Computed values

Ca3Hf2ZrBi6 (#12) was studied in PET-OMAD-S (machine-learned potential), where its GH equals 26.46 GPa, its polycrystalline Young's modulus (Hill) equals 68.14 GPa, its largest normal-mode wavenumber at the simulation cell's Brillouin-zone center equals 178.7 cm^-1, its ΔE_mix vs. R-3m CaZrBi2 and R-3m CaHfBi2 equals 0.035 meV/atom, its Poisson's ratio from the Hill-averaged bulk and shear moduli equals 0.287 and its polycrystalline P-wave velocity equals 3.184 km s⁻¹. Within MACE-MPA-0 (machine-learned potential), La2H2Te2SeS (#6) is found to have a GH of 13.04 GPa, a polycrystalline Young's modulus (Hill) of 32.96 GPa, a largest normal-mode wavenumber at the simulation cell's Brillouin-zone center of 2175 cm^-1, a Poisson's ratio from the Hill-averaged bulk and shear moduli of 0.264, a polycrystalline P-wave velocity of 2.899 km s⁻¹ and a transverse wave speed cT in a polycrystalline solid of 1.643 km s⁻¹. Within MACE-MPA-0 (machine-learned potential), Nb3RuMo4 (P4/mmm) is found to have a GH of 67.03 GPa, a polycrystalline Young's modulus (Hill) of 185.6 GPa, an elastic constant C11 of 395.4 GPa, an elastic constant C12 of 204.1 GPa, an elastic constant C13 of 194.8 GPa and an elastic constant C33 of 437.7 GPa. Within SevenNet-0 (machine-learned potential), Cs2Li2PtO4 (#12) is found to have a GH of 24.74 GPa, a polycrystalline Young's modulus (Hill) of 64.88 GPa, a Poisson's ratio from the Hill-averaged bulk and shear moduli of 0.311, a polycrystalline P-wave velocity of 3.689 km s⁻¹, a transverse wave speed cT in a polycrystalline solid of 1.931 km s⁻¹ and a Debye temperature ΘD from the average sound velocity of 260.9 K. KTlPbI4 (#8) was studied in DFT-PBEsol, where its GH equals 6.71 GPa, its polycrystalline Young's modulus (Hill) equals 17.03 GPa, its largest normal-mode wavenumber at the simulation cell's Brillouin-zone center equals 106.8 cm^-1, its ΔE_mix vs. C2/m Tl2PbI4 and C2/m K2PbI4 equals 0.084 meV/atom, its Poisson's ratio from the Hill-averaged bulk and shear moduli equals 0.269 and its polycrystalline P-wave velocity equals 1.972 km s⁻¹. Within PET-OMat-S (machine-learned potential), ZrTiGe (P-62m) is found to have a GH of 66.57 GPa, a polycrystalline Young's modulus (Hill) of 169.9 GPa, an elastic constant C11 of 207.7 GPa, an elastic constant C12 of 81.58 GPa, an elastic constant C13 of 95.32 GPa and an elastic constant C33 of 177.7 GPa. Within DFT-PBEsol, LaScIn4 (#191) is found to have a GH of 33.60 GPa, a polycrystalline Young's modulus (Hill) of 85.70 GPa, an elastic constant C11 of 101.2 GPa, an elastic constant C12 of 55.29 GPa, an elastic constant C13 of 41.04 GPa and an elastic constant C33 of 96.75 GPa. Within PET-OMAD-S (machine-learned potential), NaLi2Ta3O6 (Cm) is found to have a GH of 86.80 GPa, a polycrystalline Young's modulus (Hill) of 218.7 GPa, a Poisson's ratio from the Hill-averaged bulk and shear moduli of 0.260, a polycrystalline P-wave velocity of 5.369 km s⁻¹, a transverse wave speed cT in a polycrystalline solid of 3.059 km s⁻¹ and a Debye temperature ΘD from the average sound velocity of 468.6 K. Within DFT-PBEsol, SnPbBe2SeTe3 (#6) is found to have a GH of 20.46 GPa, a polycrystalline Young's modulus (Hill) of 52.33 GPa, a Poisson's ratio from the Hill-averaged bulk and shear moduli of 0.279, a polycrystalline P-wave velocity of 3.272 km s⁻¹, a transverse wave speed cT in a polycrystalline solid of 1.811 km s⁻¹ and a Debye temperature ΘD from the average sound velocity of 200.7 K. CaMg2Pd3 (#123) was studied in MACE-MPA-0 (machine-learned potential), where its GH equals 25.87 GPa, its polycrystalline Young's modulus (Hill) equals 69.25 GPa, its elastic constant C11 equals 84.89 GPa, its elastic constant C12 equals 61.66 GPa, its elastic constant C13 equals 62.29 GPa and its elastic constant C33 equals 105.4 GPa. RbLiTlSb (#160) was studied in PET-OMat-S (machine-learned potential), where its GH equals 8.34 GPa, its polycrystalline Young's modulus (Hill) equals 21.09 GPa, its elastic constant C11 equals 35.84 GPa, its elastic constant C12 equals 13.68 GPa, its elastic constant C13 equals 6.85 GPa and its elastic constant C33 equals 18.00 GPa. Within PET-OMAD-S (machine-learned potential), Cu2In2Te3S (#5) is found to have a GH of 19.47 GPa, a polycrystalline Young's modulus (Hill) of 52.03 GPa, a largest normal-mode wavenumber at the simulation cell's Brillouin-zone center of 294.2 cm^-1, a ΔE_mix vs. I-42d CuInS2 and I-42d CuInTe2 of 13.84 meV/atom, a Poisson's ratio from the Hill-averaged bulk and shear moduli of 0.336 and a polycrystalline P-wave velocity of 3.661 km s⁻¹. VCuAl2 (#123) was studied in PET-MAD-S 1.6 (machine-learned potential), where its GH equals 93.65 GPa, its polycrystalline Young's modulus (Hill) equals 228.1 GPa, its elastic constant C11 equals 232.5 GPa, its elastic constant C12 equals 78.93 GPa, its elastic constant C13 equals 88.89 GPa and its elastic constant C33 equals 233.6 GPa. Be2Si2P3As (C2) was studied in PET-OMAD-S (machine-learned potential), where its GH equals 59.47 GPa, its polycrystalline Young's modulus (Hill) equals 146.0 GPa, its Poisson's ratio from the Hill-averaged bulk and shear moduli equals 0.227, its polycrystalline P-wave velocity equals 7.556 km s⁻¹, its transverse wave speed cT in a polycrystalline solid equals 4.488 km s⁻¹ and its Debye temperature ΘD from the average sound velocity equals 575.2 K. Sc2HfO5 (#63) was studied in PET-MAD-S 1.6 (machine-learned potential), where its GH equals 68.89 GPa, its polycrystalline Young's modulus (Hill) equals 181.1 GPa, its Poisson's ratio from the Hill-averaged bulk and shear moduli equals 0.315, its polycrystalline P-wave velocity equals 6.873 km s⁻¹, its transverse wave speed cT in a polycrystalline solid equals 3.574 km s⁻¹ and its Debye temperature ΘD from the average sound velocity equals 501.2 K. Within Stillinger-Weber (force field), Cd3HgZn2Se6 (P3m1) is found to have a GH of 27.17 GPa, a polycrystalline Young's modulus (Hill) of 70.42 GPa, an elastic constant C11 of 103.6 GPa, an elastic constant C12 of 41.55 GPa, an elastic constant C13 of 34.28 GPa and an elastic constant C33 of 91.83 GPa.